Simulation summary

With harmonic transition-state theory on r²SCAN+rVV10//rev-vdW-DF2, we obtain for the reaction AlH3(N(CH3)3)* → AlH3* + N(CH3)3* on Al-terminated γ-TiAl(110) (remark: the same calculation in rev-vdW-DF2 missed its lab check on barriers; the slab's lower magnetic state isn't used) a base-10 logarithm of the forward reaction rate constant in s⁻¹ at 200 °C of 1.4, a base-10 logarithm of the forward reaction rate constant in s⁻¹ at 300 °C of 3.4, a base-10 logarithm of the forward reaction rate constant in s⁻¹ at 400 °C of 4.8, a base-10 logarithm of the per-site reverse rate constant in s⁻¹ at 300 °C and unit coverages of 5.2 and a log10 γ at 300 °C, γ = reaction probability per gas-surface collision of 0.0. With HISS, we obtain for O interstitial near the SiO₂/Si₃N₄ interface (3.2 Å into the amorphous Si3N4 from interface 1, bonded to 2 Si at charge 0, bonded to 2 Si at charge -2, Fermi level at the VBM of amorphous Si3N4, against O2 molecules) (remark: one site in one model; probably a metastable form; not converged with the cell's size; not checked against measurements) a defect formation energy E_f for q = -2 of 2.15 eV. Calculations on an isolated system of one neutral sodium atom and one neutral lanthanum atom (lowest electronic state found, head-on collision, by centre-of-mass energy) with scalar-relativistic Hartree-Fock (remark: not checked against measurements) yield an internuclear separation at closest approach for E = 1 eV of 2.569 angstrom, an internuclear separation at closest approach for E = 3 eV of 2.158 angstrom, an internuclear separation at closest approach for E = 10 eV of 1.747 angstrom, an internuclear separation at closest approach for E = 30 eV of 1.400 angstrom, an internuclear separation at closest approach for E = 100 eV of 1.023 angstrom and an internuclear separation at closest approach for E = 300 eV of 0.768 angstrom. With LDA, we obtain for wurtzite-type AlN with magnesium substituted on 16.7% and titanium on 16.7% of the cation sites ((0001) film at -1% biaxial strain, one quasi-random Al32Mg8Ti8N48 cell, single domain) (remark: the same calculation in r2SCAN+rVV10 missed its lab check) a clamped-film piezoelectric coefficient d33,f along the film normal of 6.51 pm/V. Calculations on O on C's site in 4H-SiC (P63mc) (4H polytype, hexagonal (h) C site, charge +1, 1 unpaired electron, no free-carrier scattering, averaged over directions) with HSE06 (partly with r²SCAN force constants) + T-matrix and Boltzmann transport (remark: the same calculation in r2SCAN missed its lab check on dopants that give free carriers; the defect's scattering is probably a little low; leaves out scattering by the defect's spin or reorientation; from a small supercell, whose images affect the defect strongly) yield a number density of defects degrading the 300 K lattice thermal conductivity by 10% of 4.7e+18 cm⁻³ and a number density of defects degrading the 300 K lattice thermal conductivity by 50% of 7.9e+19 cm⁻³. Calculations on the reaction [CH3O3S]* + HfCp(NMe2)3 → NMe2* + [CH3O3S]Hf(C5H5)(NMe2)2* (HfCp(NMe2)3 = (cyclopentadienyl)tris(dimethylamido)hafnium) at a full inhibitor layer of methanesulfonic acid (bound by MeSO3H → CH3SO3* + ½ H2; 6.1 per nm²), less one molecule per cell, on bare tungsten(110) (1.48 nm² cell, gas at 10 Pa) with transition-state theory on r²SCAN+rVV10 (remark: not checked against measurements; a lower path may exist; from a constrained structure, not a true saddle; with estimated vibrations) yield a log10 of the pre-exponential factor for the reaction from the adsorbed state in s⁻¹ at 250 °C of 8.2 and a decadic logarithm of the rate coefficient in s⁻¹ for reaction out of the adsorbed state at 250 °C of -45.6. With RPBE//rev-vdW-DF2, we obtain for the reaction Al(CH2CHCH2)I2* → AlI2* + CH2CHCH2* on Al/Rh-terminated RhAl(110) (remark: this method puts whole depositions too far uphill; a pose with a barely broken bond is lower) a surface reaction energy ΔE, each adsorbate in its own cell of -0.02 eV. Calculations on Ga_B defect in a freestanding h-BN monolayer with dielectric-dependent range-separated hybrid r²SCAN yield a most stable charge state for E_F at midgap of 0.00 e, an upper limit of the stable charge-state range of 0.00 e and a lowest stable charge state of -1 e. With LAK on r²SCAN geometries, we obtain for an O atom (bonded to 2 In and 1 Ga; 2.53 Å from the defect) at interstitial H (charge -1; as H on metal; nearest metals Ga at 1.8 Å, In at 2.0 Å, In at 2.7 Å, In at 3.1 Å and In at 3.4 Å) in indium gallium oxide (amorphous, 1 In per 1 Ga) (remark: such values missed their lab check; a learned potential made the glass; usually not the lowest form at this charge; includes a lasting rearrangement of the glass) an oxygen-17 quadrupolar coupling C_Q of 4.63 MHz. With HSE06 on r²SCAN geometries, we obtain for substitutional Ti on the Ga site at the (101̄0) IDB* in GaN (P6₃mc) (charge +1) (remark: not checked against measurements) a segregation energy at the site closest to the fault plane (negative = bound) of -0.088 eV and a minimum segregation energy among sites near the fault, negative if attractive of -0.139 eV. Calculations on one N2 molecule in SiCO glass without hydrogen (carbon content 9 at.%, represented by Si₄₂C₁₀O₆₄) (at one cell's bottleneck, in a ring of 12 Si, 1 C and 11 O atoms, centred 2.82 Å from the nearest atom of the undisturbed glass, closest contact N to O 2.90 Å, at the transition state) with r²SCAN+rVV10 (remark: the glass is a bond-switching model; for the intact gas, which may also react with the glass; the top is approximate, as no saddle converged) yield an ω_harm of the guest (highest mode, fixed host) of 2500 cm-1, an ω_harm of the guest (2nd highest mode, fixed host) of 150 cm-1, a 3rd highest harmonic frequency of the guest (host atoms fixed) of 120 cm-1, a 4th highest guest harmonic frequency in the frozen-host approximation of 100 cm-1 and a 5th highest guest harmonic frequency in the frozen-host approximation of 90 cm-1. With r²SCAN + Kubo-Greenwood on PBEsol geometries, we obtain for randomly placed H atoms on N sites in ZrN (Fm-3m) (12.0 per 100 lattice sites, or 24% of the N sites, atoms at rest, averaged over directions) (remark: not checked against measurements) a residual (zero-temperature) resistivity of 154 μΩ cm and a ratio of residual resistivity ρ_0 to defect content of 13 μΩ cm per % of sites. Calculations on the third transition state in the aqueous cleavage of the Si-Si bond of SiF-Si at a corner of a ten-atom cage cut from silicon and capped with H, as on a (111) face (a cluster model of silicon) by HF (3 further explicit waters, etchant at 1 mol/L, associative path; at this point: H transfer) with ωB97M-V/SMD//B3LYP-D4 yield a Wiberg bond index of the Si–Si bond to the leaving group of 0.04, an intrinsic atomic orbital (IAO) charge on the Si center of 1.13 e and a leaving Si atom charge (IAO) of -0.29 e. Calculations on polar orthorhombic (Pca21) Hf0.5Zr0.5O2 with Nb on 6.25% of the cation sites and N on 3.12% of the anion sites (stress-free, one quasi-random Hf15Zr15Nb2O62N2 cell, uniform polarization reversal with oxygen crossing the cation planes, through Pbcm) with LDA (remark: the same calculation in r2SCAN+rVV10 missed its lab check; real films switch at far lower fields) yield a forward intrinsic coercive field (maximum-slope estimate from the switching path) of 16.4 MV/cm and an ideal coercive field from the steepest point of the switching energy profile, backward of 16.3 MV/cm. With GGA-PBEsol, we obtain for monoclinic (P21/c) HfO2 with V on 12.5% of the cation sites and N on 6.25% of the anion sites (stress-free, one quasi-random Hf28V4O60N4 cell) (remark: not checked against measurements) a short lattice constant of the pseudocubic cell of 5.069 angstrom, an intermediate axis length of the pseudocubic unit cell of 5.135 angstrom and a longest edge of the pseudocubic cell of 5.271 angstrom. With GGA-PBEsol, we obtain for the band of the rock of CH3 bonded to Si (the highest in wavenumber of 3 such; 3 modes per cell) at the reacting site after the step N-H* + SiMe3Cl → N-SiMe3* + HCl on β-Si₃N₄(0001) functionalized with NH₂ at 6.0/nm² and NH at 6.0/nm² (1.5 nm² cell) (remark: such values missed their lab check in r2SCAN+rVV10; the product may have lower forms) an intensity-weighted average harmonic wavenumber of 831 cm-1.